crystal  space group  case  theory  work function φ [eV]
Ca3PdCu  -  (010) thin film, approximately 8 Å thick, indexed in the ordered unit cell, with La on the outermost Ca sites  r2SCAN  2.70
AuAg  Pmma  (110) slab, thickness t = 12.2 Å  r2SCAN  4.62